{"compound": "CH3-terminated α-cristobalite SiO2(101) (4.9 Si-CH3/nm²)", "system": "C atom (in C5H8O2; bonded to H and 2 C) of reacted acetylacetone (enol) (turned into C6H11O2 (with CH3 from the slab, on Si)), adsorption density 0.61 nm⁻²", "method": "r2SCAN ΔSCF on r2SCAN+rVV10 geometries", "remark": "not checked against measurements; other products may be lower", "C 1s core-level shift with respect to the C bound to H and 2 C atoms in gaseous Hacac [eV]": -1.42, "initial-state part of the C 1s shift (relative to C bonded to H and 2 C in gaseous Hacac) [eV]": -0.52, "final-state (screening) part of the C 1s shift (relative to C bonded to H and 2 C in gaseous Hacac) [eV]": -0.90}